Computed values

Within r²SCAN, rhombohedral silver gallium oxide (AgGaO2) [R3m] (remark: has imaginary modes) is found to have a most imaginary phonon frequency of -54 cm⁻¹, a phonon cutoff frequency of 654 cm⁻¹ and a highest longitudinal-optic mode frequency at the Brillouin zone centre of 654 cm⁻¹.

monoclinic AgSnGeO5 [C2/c] was studied in r²SCAN (remark: has imaginary modes), where its most imaginary phonon frequency equals -101 cm⁻¹, its phonon cutoff frequency equals 845 cm⁻¹ and its highest longitudinal-optic mode frequency at the Brillouin zone centre equals 845 cm⁻¹.

Within r²SCAN, PbBi2Ta2O9 [Cmcm] (remark: has imaginary modes) is found to have a most imaginary phonon frequency of -45 cm⁻¹, a phonon cutoff frequency of 921 cm⁻¹ and a highest longitudinal-optic mode frequency at the Brillouin zone centre of 921 cm⁻¹.

hexagonal ThZn2 [P6/mmm] was studied in r²SCAN (remark: has imaginary modes), where its most imaginary phonon frequency equals -100 cm⁻¹ and its phonon cutoff frequency equals 197 cm⁻¹.

orthorhombic BiMg2CrO6 [Cmcm] was studied in r²SCAN+U (remark: has imaginary modes), where its most imaginary phonon frequency equals -46 cm⁻¹.

Within r²SCAN+U, BaNiRuO6 [C2] (remark: has imaginary modes) is found to have a most imaginary phonon frequency of -81 cm⁻¹, a phonon cutoff frequency of 732 cm⁻¹ and a highest longitudinal-optic mode frequency at the Brillouin zone centre of 732 cm⁻¹.

tetragonal BiOSe [I4/mmm] was studied in r²SCAN (remark: has imaginary modes), where its most imaginary phonon frequency equals -14 cm⁻¹, its phonon cutoff frequency equals 480 cm⁻¹ and its highest longitudinal-optic mode frequency at the Brillouin zone centre equals 476 cm⁻¹.

Within r²SCAN, monoclinic CaHfGeO5 [C2/c] (remark: has imaginary modes) is found to have a most imaginary phonon frequency of -38 cm⁻¹ and a phonon cutoff frequency of 877 cm⁻¹.

rhombohedral BiFeF6 [R-3] was studied in r²SCAN+U (remark: has imaginary modes), where its most imaginary phonon frequency equals -23 cm⁻¹, its phonon cutoff frequency equals 589 cm⁻¹ and its highest longitudinal-optic mode frequency at the Brillouin zone centre equals 582 cm⁻¹.

monoclinic BaAuF6 [C2/m] was studied in r²SCAN (remark: has imaginary modes), where its most imaginary phonon frequency equals -87 cm⁻¹, its phonon cutoff frequency equals 656 cm⁻¹ and its highest longitudinal-optic mode frequency at the Brillouin zone centre equals 656 cm⁻¹.

Within r²SCAN, monoclinic CoHC5O4 [C2/m] (remark: has imaginary modes) is found to have a most imaginary phonon frequency of -117 cm⁻¹ and a phonon cutoff frequency of 3219 cm⁻¹.

monoclinic MgVP2O7 [C2] was studied in r²SCAN+U (remark: has imaginary modes), where its most imaginary phonon frequency equals -25 cm⁻¹, its phonon cutoff frequency equals 1234 cm⁻¹ and its highest longitudinal-optic mode frequency at the Brillouin zone centre equals 1234 cm⁻¹.

PoO2 [Fm-3m] was studied in r²SCAN (remark: has imaginary modes), where its most imaginary phonon frequency equals -125 cm⁻¹, its phonon cutoff frequency equals 550 cm⁻¹ and its highest longitudinal-optic mode frequency at the Brillouin zone centre equals 519 cm⁻¹.

Within r²SCAN+U, orthorhombic rubidium hexafluorouranate(IV) (Rb2UF6) [Cmcm] (remark: has imaginary modes) is found to have a most imaginary phonon frequency of -24 cm⁻¹ and a phonon cutoff frequency of 502 cm⁻¹.

trigonal Pb3Mn5V2O16 [P-3m1] was studied in r²SCAN+U (remark: has imaginary modes), where its most imaginary phonon frequency equals -53 cm⁻¹, its phonon cutoff frequency equals 943 cm⁻¹ and its highest longitudinal-optic mode frequency at the Brillouin zone centre equals 938 cm⁻¹.

Within r²SCAN, tetragonal Sr2Pb2EuCu3O8 [P4/mmm] (remark: has imaginary modes) is found to have a most imaginary phonon frequency of -159 cm⁻¹.